Computed values

crystal; space group; case; method; volume [A^3/atom]
MgZnNF; P6̄m2; ε_biax = -1% in the (0001) plane; SevenNet-0 (machine-learned potential); 12.3
AuBiNb₂O₆; Pmm2; ε_biax = -3% in the (100) plane; PET-MAD-S 1.6 (machine-learned potential); 13.0